{"formula": "tetragonal Ca2MgSbN", "sg": "P4/mmm, tetragonal", "xc": "r2SCAN", "density of states at the Fermi level [per eV per atom]": 0.007}
{"formula": "Li4VCl6F", "sg": "R3m", "xc": "r2SCAN+U", "energy above the hull (EAH) [meV per atom]": 47, "calculated density [g/cm³]": 2.00}
{"formula": "γ-indium sesquiselenide", "sg": "P6_1, hexagonal", "xc": "HSE06", "theoretical energy band gap [eV]": 1.95, "experiment": "band gap = 1.81 eV (γ)"}
{"formula": "rhombohedral Gd6BiO12", "sg": "R-3, rhombohedral", "xc": "r2SCAN", "C15 [GPa]": -12.5}
{"formula": "triclinic CuGa2SeS3", "sg": "P1, triclinic", "xc": "r2SCAN", "rigidity modulus [GPa]": 16.6, "Young modulus [GPa]": 43.7, "Poisson's ratio σ": 0.32, "calculated density [g/cm³]": 4.23, "bulk modulus under hydrostatic loading [GPa]": 36.0, "elastic anisotropy index Aᵁ": 3.2}
{"formula": "Cu2SbSe4", "sg": "P-42m", "xc": "r2SCAN", "worst-axis ρ0λ [×10⁻¹⁶ Ω m²]": 20.2}
{"formula": "monoclinic Na8EuSn6", "sg": "P2_1/m, monoclinic", "xc": "r2SCAN", "formation enthalpy [eV per atom]": -0.33}
{"formula": "tetragonal Ca2PdPt3Ge4", "sg": "P-4m2, tetragonal", "xc": "r2SCAN", "L*": 84, "a* coordinate in CIELAB color space": -2, "CIELAB b* (+ yellow, − blue)": 16, "CIELAB chroma C*": 16}
{"formula": "HgZn2NpO6", "sg": "P-1", "xc": "r2SCAN", "theoretical energy band gap [eV]": 1.89}
{"formula": "Ta2Nb2Pd", "sg": "Fmmm", "xc": "r2SCAN", "plasma energy ħω_p [eV]": 5.47, "Fermi-surface rms average of vF [×10⁵ m/s]": 4.24, "interconnect figure of merit ρλ [×10⁻¹⁶ Ω m²]": 7.87, "plasma frequency along the direction where it is lowest [eV]": 4.26, "max. plasma freq. [eV]": 6.72, "ρ × λ (best axis) [×10⁻¹⁶ Ω m²]": 5.27}
{"formula": "trigonal Ba3Hf2TiO9", "sg": "P-3m1, trigonal", "xc": "HSE06", "theoretical energy band gap [eV]": 4.21}
{"formula": "SrZnSi", "sg": "P63/mmc", "xc": "r2SCAN", "interband imaginary permittivity ε″ at 3 eV": 8.0, "interband imaginary permittivity ε″ at 5 eV": 6.4}